Computed values

orthorhombic Br₃RbZn (Cmc2₁) was studied in r²SCAN+rVV10, where its valence-band separation Ev1 − Ev2 equals 0.00 eV. Within r2SCAN, orthorhombic GaIrSr₃ (Pmmn) is found to have a compression modulus of 25 GPa. hexagonal KO₉P₃Yb (P6̄c2) was studied in HSE06, where its calculated energy gap equals 1.94 eV. Within r2SCAN, the 99Ru Mössbauer spectrum of cubic NbRu₂Zn (Fm3̄m) is found to have a Ru isomer shift δ (vs. Ru metal) of -0.27 mm/s and a Ru Mössbauer quadrupole coupling constant e²qQ of 0.00 mm/s.